DFT results

When BaCo4SnO7 (I-4) is calculated with PBE+U, the E_f is -1.71 eV atom⁻¹.
We ran r²SCAN+rVV10 on SrCa2F6 (Immm) and found that its calculated density is 3.68 g/cm3, its E_hull (compound itself excluded from the hull) is 13 meV atom⁻¹ and its cohesive energy is 5.56 eV atom⁻¹.